Computed values

According to r²SCAN+U, CoCuF$_{5}$ [No. 71] has a V$_{zz}$(Cu) of -19.4 ×10²¹ V/m², an EFG asymmetry (Cu) of 0.52, an absolute value of the nuclear quadrupole coupling constant of copper of 103 MHz, a highest ν$_{NQR}$(Cu) of 53.9 MHz, a V$_{zz}$(Co) of -1.96 ×10²¹ V/m² and an EFG asymmetry (Co) of 0.67.

According to r2SCAN meta-GGA, GaIr$_{5}$Ti$_{6}$ [No. 12] has a V$_{zz}$(Ga) of -1.57 ×10²¹ V/m², an EFG asymmetry (Ga) of 0.22, an absolute value of the nuclear quadrupole coupling constant of gallium of 6.47 MHz and a highest ν$_{NQR}$(Ga) of 3.26 MHz.